First-principles data

MIM capacitor of t-phase (P42/nmc) HfO2 (100) with its Si-terminated CoSi2(001) top and bottom electrodes shorted, 8 cation planes thick, clamped to the polar phase's lattice, pseudocubic indices, fourfold axis in the plane along the polar phase's long axis, fluorite-type CoSi2 strained to fit the film, abrupt single-domain model by PBEsol with a finer k-mesh on r2SCAN+rVV10 geometries (remark: not checked against measurements; the electrode is strained by up to 5.6%; the film's middle turned polar) → E(capacitor) − E(same capacitor, polar film) -2 meV per formula unit
amorphous oxide with a metal composition of In:Ga:Zn = 1:3:6, O atom (neighbours Ga at 1.84 Å (which has 4 O), Ga at 1.88 Å (4 O), Zn at 1.98 Å (4 O); 3.63 Å from the defect) at an O vacancy (charge 0; the missing O was bonded to 2 Ga and 1 Zn; nearest metals Ga at 1.3 Å, Ga at 1.3 Å, Zn at 3.0 Å, Zn at 3.0 Å and Zn at 3.5 Å) by LAK ΔSCF on r2SCAN geometries (remark: not checked against measurements; a learned potential made the glass; includes a lasting rearrangement of the glass) → oxygen 1s core-level binding energy minus its mean value in the film without defects 0.03 eV
gaseous trimethoxy(methyl)silane (SiMe(OMe)3), C atom (bonded to 3 H and Si), isolated molecule by r2SCAN ΔSCF on r2SCAN+rVV10 geometries → C 1s core-electron binding energy (CEBE) relative to vacuum after calibration to a single measured line 290.05 eV, C 1s chemical shift referenced to the carbon atom bonded to 4 H in the free CH4 molecule -0.79 eV, initial-state part of BE(C 1s) − BE(1s of C bonded to 4 H in CH4 gas) -0.04 eV, final-state term of ΔBE(C 1s) vs. gas-phase CH4 (reference C bonded to 4 H) -0.75 eV
interstitial H near the interface of SiO2 on the polar faces of 4H-SiC, 1.0 Å into the 4H-SiC from interface 1, the Si face, (0001), of 4H-SiC against SiO2, bonded to 1 C + 1 Si at charge +1, bonded to 3 Si at charge -1 by HSE06 hybrid DFT (remark: one site in one model; this method missed its lab check) → Fermi contact coupling of 29Si at the atom carrying the most spin, charge state 0 -316.0 MHz
isolated neutral Al–Mo diatomic system, lowest electronic state found, positive if the Mo end is positive by scalar-relativistic r2SCAN → electric dipole moment μ(r = 1.8 Å) 2.16 D, electric dipole moment μ(r = 2 Å) 0.86 D, electric dipole moment μ(r = 2.2 Å) 1.09 D, electric dipole moment μ(r = 2.4 Å) 1.28 D
rutile cell of 8 TiO2 formula units with 2 Ti replaced with Sc and 1 O atom removed, lowest arrangement found, (110) film at 0% biaxial strain, space group Imm2, the ideal rutile cell's axes a ≤ b by r2SCAN+rVV10 (remark: not checked against measurements; for one orientation of the dopants; undoped rutile TiO2 comes out much too soft; includes local shifts around the defects) → polar displacement parallel to a averaged over titanium sites 0.054 Å, mean Ti polar displacement along the b axis 0.054 Å, mean polar off-centring of titanium along the c axis 0.000 Å, ionic polarization calculated from formal charges 7.6 μC/cm²
a-SiO2, one HF molecule, at one cell's lowest site, centred 2.49 Å from the nearest atom of the undisturbed glass, closest contact H to O 1.60 Å by r2SCAN+rVV10 (remark: not checked against measurements; a learned potential made the glass) → gas insertion energy E_ins (w.r.t. the free gas, negative for binding) -0.51 eV, ΔZPE of dissolution 0.08 eV
appearance of H⁺ from gaseous GaHFCl under electron impact (co-products: GaFCl + 2 e⁻) by PBE0-D3(BJ)//ωB97X-D3(BJ) (remark: not checked against measurements) → E_th (thermochemical, 0 K) 16.82 eV
regular near-interface Si–Si bond in SiO2/Si(001) model 2, 1.9 Å into the Si from interface 1, total charge 0, reaction: Si-Si + H2O → Si-OH + H-Si by r2SCAN+rVV10 + transition-state theory with a kT/h prefactor (remark: one path at one site in one model; not checked against measurements) → log10(k_forward [s⁻¹]), ZPE included, at 125 °C -7.1, log10(k_forward [s⁻¹]), ZPE included, at 400 °C 1.3, log10(k_rev/s⁻¹) with zero-point energy correction at 125 °C -13.8, log10(k_rev/s⁻¹) with zero-point energy correction at 400 °C -2.6
gas-phase dissociation GaMe2(OMe) → GaMe2 + OCH3 by PBE0-D3(BJ)//ωB97X-D3(BJ) (remark: not checked against measurements) → ΔE_diss(0 K) 3.86 eV
amorphous oxide with a metal composition of In:Ga:Zn = 2:1:3, Zn atom (neighbours O at 1.91, 1.97 and 2.08 Å; H at 1.61 Å; nearest metal Zn at 3.03 Å; 1.61 Å from the defect) at an O vacancy holding one H (charge -1; as H on metal; the missing O was bonded to 2 In and 1 Zn; nearest metals Zn at 1.8 Å, In at 2.1 Å, In at 2.3 Å, In at 3.3 Å and In at 3.4 Å) by LAK on r2SCAN geometries (remark: such values missed their lab check; a learned potential made the glass; metals trap two of the electrons, and in HSE06 such forms are almost never as stable as charge +1; includes a lasting rearrangement of the glass; the sign means little, as η is near 1) → C_Q (e²qQ/h) of ⁶⁷Zn 26.1 MHz, electric field gradient asymmetry parameter 0.87
amorphous InGaZnO4 generated with a cooling rate of 3 K/ps, Zn atom (bonded to 4 O at 1.89 to 2.02 Å), defect-free, quenched sample 1 by HSE06 on r2SCAN geometries (remark: such values missed their lab check; a learned potential made the glass) → C_Q (e²qQ/h) of ⁶⁷Zn -12.6 MHz
atomic N adsorbed on Al/Rh-terminated RhAl(110) by rev-vdW-DF2 → smallest bond length between N of the adsorbate and Al of the surface 1.83 Å, smallest bond length between N of the adsorbate and Rh of the surface 2.23 Å
ligand-exchange pathway from TaF5 + SiH2Cl2 to TaHF4 + SiHCl2F in the gas phase by PBE0-D3(BJ)//ωB97X-D3(BJ) (remark: not checked against measurements) → enthalpy of activation at 298 K (singlet pathway, from separated reactants) 59.4 kJ/mol
the reaction Mo((CH3)3CN)2(N(CH3)2)2(g) + 6 H2O2(g) → Mo(s) + 12 CO(g) + 21 H2(g) + 2 N2(g) by optB88-vdW//rev-vdW-DF2 (remark: this method missed its lab check, putting depositions too far uphill) → ZPE-uncorrected reaction energy (electronic energies only) 4.18 eV, reaction free energy at 200 °C with each gas at 1 bar -18.59 eV, reaction free energy at 300 °C with each gas at 1 bar -22.31 eV, reaction free energy at 400 °C with each gas at 1 bar -26.05 eV
orthorhombic Nb5B6 [No. 65], r2SCAN structure, axes a < c < b by HSE06 + Boltzmann transport with a constant mean free path (remark: the same calculation in r2SCAN missed its lab check) → initial slope dρ_H/dB of the ordinary Hall resistivity for B ∥ a at 295 K (negative if electron-like) -5.29 ×10⁻¹⁰ m³/C, ordinary Hall coefficient for B ∥ b and ω_cτ ≪ 1 at 295 K (R_H < 0 for electrons) -2.69 ×10⁻¹⁰ m³/C, ordinary weak-field Hall coefficient at 295 K with the field along the c axis (negative for electron-like carriers) -0.717 ×10⁻¹⁰ m³/C, directionally averaged low-field Hall coefficient R_0 at T = 295 K -2.90 ×10⁻¹⁰ m³/C
gas-phase reaction PF3 + NH3 → PF2(NH2) + HF by r2SCAN-D4//PBE0-D3(BJ) (remark: not checked against measurements; the barrier from the reactants' complex may be much higher) → one-step activation enthalpy at 298 K relative to the separated reactants 96.4 kJ/mol
H interstitial in amorphous In-Ga-Zn-O (In:Ga:Zn = 2:1:1), 171-atom sample no. 7, Fermi level at the conduction band minimum, against ½H2 by DD-PBE0 (remark: a learned potential made the glass; not checked against measurements; includes a lasting rearrangement of the glass) → lowest formation energy over all sites for a hydroxyl next to two trapped electrons at charge -1 -0.51 eV
additional iridium atom in the amorphous W64B20N16 matrix, relaxed from the largest voids, mean over sites by r2SCAN meta-GGA (remark: a learned potential made the glass) → atoms-in-molecules (AIM) charge on Ir in its relaxed site -0.90 e, volume of the Bader basin of Ir at its resting site 17.4 Å3, Ir magnetic moment at the energy minimum 0.0 Bohr magnetons, distance from Ir to its nearest neighbor at rest 2.08 Å
one K atom on free-standing monolayer 1T-HfS2 with one S vacancy in the upper face by rev-vdW-DF2 on r2SCAN+rVV10 geometries (remark: not checked against measurements) → through-layer migration barrier for an atom landing on the upper face, relative to its landing site 4.22 eV, crossing barrier from the lower face to the upper face, with the landed adatom as initial state 4.29 eV
scandium-doped Hf0.5Zr0.5O2 in the polar Pca2_1 phase, Sc on 6.25% of cation sites with compensating V_O on 1.56% of O sites, (111) film at -3% biaxial strain, one quasi-random Hf15Zr15Sc2O63 cell, uniform polarization reversal with the polar and spacer layers swapping roles by DFT (PBEsol) (remark: not checked against measurements) → ferroelectric switching barrier 40.2 meV per formula unit, relative energy of the reversed state (initial state = 0, dopants not redistributed) 20.8 meV per formula unit, ferroelectric polarization P_s along c, half of the total reversal 2P_s 56.3 μC/cm²
anatase TiO2:Dy,Ta (1 Dy and 1 Ta at Ti sites, 8-formula-unit cell), lowest arrangement found, stress-free, space group P1 by r2SCAN+rVV10 (remark: not checked against measurements) → ⟨Ti–X⟩ bond length 1.939 Å, shortest nearest-neighbour bond length at Ti sites 1.792 Å, CN_eff(Ti) 5.7, maximum titanium offset with respect to its site in the ideal structure 0.29 Å, ⟨Dy–X⟩ bond length 2.213 Å, shortest nearest-neighbour bond length at Dy sites 2.138 Å
splitting of Si(CH3)2* into co-products SiCH3* and CH3* on the (0001) face of ruthenium by harmonic transition-state theory on r2SCAN+rVV10//rev-vdW-DF2 (remark: the same calculation in rev-vdW-DF2 missed its lab check on barriers) → log10(k_f/s⁻¹) at 200 °C 10.9, log10(k_f/s⁻¹) at 300 °C 11.2, log10(k_f/s⁻¹) at 400 °C 11.4, log10 of the site-normalized backward rate constant in s⁻¹ at unit coverages, 300 °C 5.3
2H-molybdenum disulfide, Fe incorporated on the Mo sublattice by HSE06 hybrid DFT (remark: a charge may not be stable; this method missed its lab check on levels) → ZPL (h⁺ capture at q = -1) 0.74 eV, Franck–Condon shift for hole capture at charge -1 0.19 eV, average vibrational quantum for hole capture by a center of charge -1 17 meV, Huang–Rhys factor S (lower bound, hole capture, q = -1) 11.1, classical barrier for nonradiative hole capture in charge state -1 0.41 eV, PL band maximum ħω_max for radiative capture of a VBM hole in charge state -1 0.55 eV
InGaZnO4 (R3m) with Ta on 25% of the Ga sites (3.1×10²¹ cm⁻³), crystal with Ga and Zn in separate layers, periodic array of neutral dopants, at the undoped r2SCAN lattice, no spin-orbit coupling by r2SCAN meta-GGA (remark: not checked against measurements; dopant states pin the Fermi level, so the carrier count is an estimate) → total magnetic moment per dopant 0.66 Bohr magnetons, Ta local moment 0.41 Bohr magnetons, local magnetic moment on the neighbors of Ta 0.00 Bohr magnetons
cubic Ni3Si (trinickel silicide) [No. 221], nitrogen trapped by the nickel vacancy, N next to 5 Ni by r2SCAN meta-GGA → N vibrational energy ħω (lowest of three modes, frozen host lattice) 57 meV, N LVM energy (middle of 3 modes, fixed host) 94 meV, highest vibrational mode energy ħω of N (host atoms fixed) 94 meV
the gas-phase dissociative ionization e⁻ + PtH → Pt + H⁺ + 2 e⁻ by r2SCAN-D4//ωB97X-D3(BJ) (remark: not checked against measurements; a ground state's spin is unsure) → E_th (thermochemical, 0 K) 17.14 eV
HNMe2 adsorbed on hydroxylated bixbyite In2O3(111), with 3.4 bridging OH per nm², coverage 0.56 per nm², intact by rev-vdW-DF2//r2SCAN+rVV10 (remark: not checked against measurements) → E_ads (negative for stable adsorption) -1.17 eV
an O vacancy near the interface of Si4O5N2 on Si(001), 2.7 Å into the amorphous Si4O5N2 from interface 2, at a site bonded to 2 Si by TASK (remark: one site in one model; a lower state of another sort isn't counted; the same calculation in HSE06 missed its lab check) → effective correlation energy U_eff at charge state +1 -0.23 eV
silyl-transfer reaction Nb(CH3)3Cl2 + SiH4 → Nb(SiH3)(CH3)2Cl2 + CH4 in the gas phase by PW6B95-D3(BJ)//ωB97X-D3(BJ) (remark: not checked against measurements) → ΔH of reaction at 298 K -23.7 kJ/mol
first intermediate in the aqueous cleavage of the Sn-O bond of Sn(OH)3-OIn(OH)2(H2O) (a cluster model of an oxide of In, Ga, Zn or Sn, such as IGZO or ITO) by HF2⁻, 3 further explicit waters, etchant at 1 mol/L, a path on which the metal first binds the new group; at this point: with the bond whole and a new group other than water on the metal by B3LYP-D4/C-PCM → d(Sn–O) for the bond to the leaving group 2.151 Å, Sn–F distance to the incoming group 2.047 Å, angle θ between the newly formed bond and the bond to the leaving group (LG) 173 °
reaction NiCp2(g) + Si2H6(g) → NiSi2(s) + 2 CpH(g) + 2 H2(g) by r2SCAN+rVV10//rev-vdW-DF2 (remark: this method missed its lab check, putting depositions too far uphill) → ZPE-uncorrected reaction energy (electronic energies only) -2.10 eV, reaction free energy at 200 °C with each gas at 1 bar -3.07 eV, reaction free energy at 300 °C with each gas at 1 bar -3.28 eV, reaction free energy at 400 °C with each gas at 1 bar -3.49 eV